Calculated properties

r2SCAN+rVV10 with HSE06 band edges gives a C atom occupying a Bi lattice site (CBi) in AgBiCa in P6_3mc, #186 (in the growth that favours it most) a formation energy (charge 0, Fermi level at VBM) of 3.26 eV and a formation energy (charge -1, Fermi level at VBM) of 3.26 eV. r2SCAN predicts that the (10-1) surface of CuCo(PO4)2 in P21/m (ending in 3 O over Co) has a site-projected magnetic moment of the outermost Co atoms of 2.82 μB. HSE06 predicts that interstitial Mo in wurtzite GaN in P63mc (remark: further charges may be stable) has a (+4/+3) CTL above the VBM of 0.72 eV, a (+4/+3) CTL below the CBM of 2.48 eV, a (+3/+2) CTL above the VBM of 1.58 eV, a (+3/+2) CTL below the CBM of 1.61 eV, a (+2/+1) CTL above the VBM of 2.47 eV and a (+2/+1) CTL below the CBM of 0.72 eV. HSE06 gives the HgSe3Zn2 (010) surface in Cc, #9 (outermost layer HgZnSe, subsurface Se, from the bulk band edges) an electron affinity of 4.71 eV. r2SCAN with HSE06 band edges predicts that the Na vacancy (VNa) in Ca2HNaO9Si3 in P-1, #2 (in the growth that favours it most) (remark: further charges may be stable) has a formation energy (charge 0, Fermi level at VBM) of 1.40 eV and a formation energy (charge -1, Fermi level at VBM) of 3.31 eV. r2SCAN gives the marcasite-type ruthenium diantimonide (110) surface (outermost layer Sb, subsurface Sb and 2 Ru) a perpendicular relaxation of the outermost antimony atoms away from the slab's central plane of -0.48 angstrom. r2SCAN with HSE06 band edges gives As on S's site in Sr2P2S6 in P21/c (site 4e at 0.28 0.69 0.96) a number of unpaired electrons in the +3 charge state of 0.00, a number of unpaired electrons in the +2 charge state of 1, a number of unpaired electrons in the +1 charge state of 0.00, a number of unpaired electrons in the 0 charge state of 1 and a number of unpaired electrons in the -1 charge state of 0.00. r2SCAN gives the Co3Ga (100) surface in Fm-3m, #225 (outermost layer 2 Co, subsurface CoGa and, on the other side, outermost layer CoGa, subsurface 2 Co) a mean specific surface energy of 2.33 J/m² and an average of the principal surface stresses (mean of both faces, tension positive) of 1.8 N/m. r2SCAN with HSE06 band edges predicts that MgGeN2 (magnesium germanium nitride) in I-42d, #122 has a p-type limit of EF − EV of 1.17 eV and an n-type doping limit below the CBM of 0.50 eV. HSE06 predicts that the (10-1) surface of YSc2In3Se6 in C2/m (ending in 2 Se over Se, from the bulk band edges) has an electron affinity of 2.87 eV. HSE06 gives the O5Ti2Y (111) surface in Pmmn, #59 (outermost layer O, subsurface O, O and TiO, from the bulk band edges) an ionization potential (IP) of 3.31 eV. r2SCAN with HSE06 band edges gives Mn on Zn's site in Cd3ZnO4 in Pmn21 (remark: further charges may be stable; Its formation energy is below zero at every Fermi level, so either the crystal takes up this defect in bulk, or a competing phase that would limit it isn't listed) a number of unpaired electrons in the +3 charge state of 2, a number of unpaired electrons in the +2 charge state of 3 and a number of unpaired electrons in the +1 charge state of 4. HSE06 gives a Sc interstitial (Sc_i) in 2H-copper scandium oxide in P6_3/mmc, #194 (remark: further charges may be stable) a (-1/-3) CTL above the VBM of 2.97 eV and a (-1/-3) CTL below the CBM of 0.70 eV. r2SCAN with HSE06 band edges gives a Eu atom occupying a Mg lattice site (EuMg) in Mg6S5Se in C2/m, #12 (site 8j at 0.24 0.33 0.75) a (+1/0) CTL above the VBM of 1.43 eV and a (+1/0) CTL below the CBM of 2.11 eV. DD-RSH-CAM gives the Te vacancy (VTe) in AgInMg2Te4 in I-42m, #121 a (+2/0) CTL above the VBM of 1.06 eV, a (+2/0) CTL below the CBM of 1.47 eV, a (0/-1) CTL above the VBM of 2.34 eV, a (0/-1) CTL below the CBM of 0.19 eV, a (-1/-2) CTL above the VBM of 2.44 eV and a (-1/-2) CTL below the CBM of 0.09 eV. r2SCAN gives the (100) surface of CaNb2O3(PO4)2 in C2/c (ending in half a plane of CaO over O, from the bulk band edges) an electron affinity of 3.41 eV. HSE06 gives interstitial Ti in HfTiO4 in P-1 (remark: further charges may be stable) a PL FWHM (300 K, hole capture, initial charge +3) of 0.68 eV. r2SCAN+rVV10 predicts that BiCrS2 in P2_1/m, #11 has a ΔEf of -0.77 eV per atom. HSE06 gives the BaBi2S4 (001) surface in Cmcm, #63 (outermost layer BaS, subsurface S, from the bulk band edges) an electron affinity of 3.29 eV. r2SCAN with HSE06 band edges gives a C atom occupying a N lattice site (CN) in Ba3Ca2N6Si2 in C2/c, #15 (site 8f at 0.21 0.09 0.45) a PL band width W(300 K) for electron capture by the 0 state of 0.46 eV. r2SCAN gives the (10-11) surface of SrCa2O3 in P-3m1 (ending in half a plane of Sr over O) a filled surface-state position with respect to the VB maximum of 0.12 eV, an onset of empty surface states below the bulk CB edge of 1.10 eV and a direction-averaged surface stress (tensile positive) of 1.2 N/m. r2SCAN predicts that the Ga2O7Sb2Sr (0001) surface in R32, #155 (outermost layer a half-occupied layer of Sr, subsurface 3 O) has a direction-averaged surface stress (tensile positive) of -2.0 N/m. r2SCAN predicts that the (010) surface of Ca3C3Cl2 in Cmcm (ending in half a plane of Cl over Cl, from the bulk band edges) has an ionization potential (IP) of 4.79 eV. r2SCAN predicts that the GeIrLa (101) surface in I4_1md, #109 (outermost layer a half-occupied layer of La, subsurface Ge) has a work function Φ of 3.68 eV.